First-principles data

Crystal  System  Theory  Remark  Result
Co_i in amorphous Al2SiO5  in charge state 0, mean value across supercells  r²SCAN  a learned potential made the glass; an electronic state is unsure  Bader charge of Co (at the transition state of migration) 0.26 e; net spin moment (at the transition state of migration) 2 μB; distance from Co to its nearest atom (at the transition state of migration) 2.00 Å; strain energy of the glass (at the transition state of migration) 1.35 eV
clean Ni(111)  C atom (in CO; bonded to O, and to 3 Ni of the surface) of reacted Mo(CO)6 (split into C5MoO5 (on Ni) and CO (on Ni)), θ = 1.20 nm⁻²  RPBE ΔSCF on r²SCAN+rVV10 geometries  not checked against measurements; other products may be lower  core-level C 1s binding-energy shift (relative to C bonded to O and Mo in gaseous hexacarbonylmolybdenum, after adding the adsorbate-free surface's work function) -2.95 eV